- WMoS3Se [Pmn21], sheet, 3 layers: HSE06+D3 average nearest-neighbor distance 2.404 Å, thickness d from the bottommost to the topmost atom 16.02 Å, average spacing between adjacent layers 6.382 Å
- VAl₅, film, in (101̄0) orientation,, ~13 Å thick ({11-20} of the parent hexagonal lattice), outermost Al replaced by Tl: DFT (PBEsol) average nearest-neighbor distance 2.735 Å, thickness d from the bottommost to the topmost atom 13.03 Å, nearest-neighbor distance between a substituted site and the rest of the film 2.913 Å
- SnAs, film, in (101̄0) orientation,, thickness ≈ 10 Å, Au substituted for the outermost As: DFT (PBEsol) average nearest-neighbor distance 2.812 Å, thickness d from the bottommost to the topmost atom 8.607 Å, nearest-neighbor distance between a substituted site and the rest of the film 2.775 Å
- Sc5ZrIn4 [P4/mmm], (110) surface, 7.0 Å film: DFT (r2SCAN) average nearest-neighbor distance 3.060 Å, film thickness (nucleus to nucleus) 4.982 Å, shortest interatomic distance 2.977 Å
- (100) CaTi₂Ir₂ surface [I4/mmm], t_film = 8.4 Å: DFT (r2SCAN) average nearest-neighbor distance 2.551 Å, film thickness (nucleus to nucleus) 6.250 Å, shortest interatomic distance 2.368 Å
- Sb3Se4 [R-3m], sheet, 2 layers: r2SCAN+D3(BJ) average nearest-neighbor distance 2.830 Å, thickness d from the bottommost to the topmost atom 22.57 Å, average spacing between adjacent layers 12.71 Å
- RuIrNi2Al4 [R-3m], (11-20) surface, 6.2 Å film: DFT (r2SCAN) average nearest-neighbor distance 2.494 Å, film thickness (nucleus to nucleus) 4.312 Å, shortest interatomic distance 2.434 Å
- WCo2Ni [I4/mmm], (100) surface, 7.2 Å film: DFT (r2SCAN) average nearest-neighbor distance 2.434 Å, film thickness (nucleus to nucleus) 5.394 Å, shortest interatomic distance 2.411 Å
- (100) VRh₈ surface [I4/mmm], t_film = 8.0 Å: DFT (r2SCAN) average nearest-neighbor distance 2.570 Å, film thickness (nucleus to nucleus) 6.553 Å, shortest interatomic distance 2.522 Å
- (101̄0) BaTiBi₃ surface [P6₃/mmc], t_film = 19.5 Å: DFT (r2SCAN) average nearest-neighbor distance 3.020 Å, film thickness (nucleus to nucleus) 17.82 Å, shortest interatomic distance 2.843 Å
- KClF2 [R-3m], (11-20) surface, 6.5 Å film: hybrid DFT (HSE06) average nearest-neighbor distance 2.038 Å, film thickness (nucleus to nucleus) 4.185 Å, shortest interatomic distance 1.843 Å
- (101̄0) Hf₆GaSb₂ surface [P6̄2m], t_film = 13.0 Å: DFT (r2SCAN) average nearest-neighbor distance 2.807 Å, film thickness (nucleus to nucleus) 11.15 Å, shortest interatomic distance 2.666 Å
- Ag3Ga2, (0001) film, about 11 Å thick, with Al for the outermost Ga: DFT (PBEsol) (remark: doubtful: the cells may differ in a second way, such as a distortion that only some of them made, so their differences needn't come from the stated change) average nearest-neighbor distance 2.655 Å, thickness d from the bottommost to the topmost atom 8.556 Å, nearest-neighbor distance between a substituted site and the rest of the film 2.648 Å
- (010) Ca₂GaGeAs surface [P2₁/m], t_film = 4.1 Å: DFT (r2SCAN) average nearest-neighbor distance 2.619 Å, film thickness (nucleus to nucleus) 2.941 Å, shortest interatomic distance 2.396 Å
- (001) CsAgS₃ surface [C2/c], t_film = 10.3 Å: DFT (r2SCAN) average nearest-neighbor distance 2.427 Å, film thickness (nucleus to nucleus) 9.574 Å, shortest interatomic distance 2.074 Å
- Ni₄Zn, film, in (110) orientation,, around 12 Å thick, {210} surface in the parent cubic setting, substitutional Co on the outermost Ni sites: DFT (PBEsol) average nearest-neighbor distance 2.408 Å, thickness d from the bottommost to the topmost atom 10.72 Å, nearest-neighbor distance between a substituted site and the rest of the film 2.337 Å
- YTlGeBr₆, film, in (112̄0) orientation,, ~14 Å thick, indexed on the ordered crystal's axes, outermost Br replaced by I: DFT (PBEsol) average nearest-neighbor distance 2.763 Å, thickness d from the bottommost to the topmost atom 13.95 Å, nearest-neighbor distance between a substituted site and the rest of the film 2.704 Å
- (112̄0) CaAg₂S₂ surface [P3̄m1], t_film = 10.3 Å: hybrid DFT (HSE06) average nearest-neighbor distance 2.620 Å, film thickness (nucleus to nucleus) 8.505 Å, shortest interatomic distance 2.552 Å
- (001) SrAu₃Sn₂ surface [C2/m], t_film = 13.2 Å: DFT (r2SCAN) average nearest-neighbor distance 2.785 Å, film thickness (nucleus to nucleus) 11.97 Å, shortest interatomic distance 2.697 Å
- (100) LaRuPdSi₂ surface [I4̄m2], t_film = 12.3 Å: DFT (r2SCAN) average nearest-neighbor distance 2.510 Å, film thickness (nucleus to nucleus) 10.89 Å, shortest interatomic distance 2.318 Å
- (001) Ba₂NbN₃ surface [C2/c], t_film = 6.6 Å: hybrid DFT (HSE06) average nearest-neighbor distance 2.150 Å, film thickness (nucleus to nucleus) 4.950 Å, shortest interatomic distance 1.845 Å
- (112̄0) Ba₂AuCu surface [R3m], t_film = 11.4 Å: DFT (r2SCAN) average nearest-neighbor distance 2.951 Å, film thickness (nucleus to nucleus) 9.184 Å, shortest interatomic distance 2.593 Å
- (110) CaSc₄Zn₅ surface [P4/mmm], t_film = 9.5 Å: DFT (r2SCAN) average nearest-neighbor distance 2.841 Å, film thickness (nucleus to nucleus) 8.129 Å, shortest interatomic distance 2.718 Å
- FeCo₄, film, in (0001) orientation,, around 8 Å thick, {111} surface in the parent cubic setting, substitutional Mn on the outermost Co sites: DFT (PBEsol) average nearest-neighbor distance 2.363 Å, thickness d from the bottommost to the topmost atom 7.371 Å, nearest-neighbor distance between a substituted site and the rest of the film 2.507 Å
- (110) L10 CoNi surface, t_film = 3.4 Å: DFT (PBEsol) average nearest-neighbor distance 2.324 Å, film thickness (nucleus to nucleus) 1.608 Å, shortest interatomic distance 2.299 Å
- (010) La₃RuSn surface [P2₁/m], t_film = 10.9 Å: DFT (PBEsol) average nearest-neighbor distance 2.698 Å, film thickness (nucleus to nucleus) 10.48 Å, shortest interatomic distance 2.340 Å
- (110) Sr₅N₂S₂ surface [C2/m], t_film = 13.4 Å: hybrid DFT (HSE06) average nearest-neighbor distance 2.599 Å, film thickness (nucleus to nucleus) 12.18 Å, shortest interatomic distance 2.431 Å
- (110) La₂RuPd surface [Fm3̄m], t_film = 12.6 Å: DFT (r2SCAN) average nearest-neighbor distance 2.824 Å, film thickness (nucleus to nucleus) 10.37 Å, shortest interatomic distance 2.609 Å
- (101̄0) IrNi surface [R3̄m], t_film = 4.6 Å: DFT (r2SCAN) average nearest-neighbor distance 2.443 Å, film thickness (nucleus to nucleus) 3.567 Å, shortest interatomic distance 2.372 Å
- (001) NbNiAs surface [Pnma], t_film = 3.6 Å: DFT (r2SCAN) average nearest-neighbor distance 2.404 Å, film thickness (nucleus to nucleus) 2.425 Å, shortest interatomic distance 2.299 Å
- (100) NbNiAl₂ surface [I4̄m2], t_film = 7.5 Å: DFT (r2SCAN) average nearest-neighbor distance 2.506 Å, film thickness (nucleus to nucleus) 6.086 Å, shortest interatomic distance 2.412 Å
- (110) Ca₂ZnGa₆ surface [C2/m], t_film = 10.1 Å: DFT (r2SCAN) average nearest-neighbor distance 2.668 Å, shortest interatomic distance 2.522 Å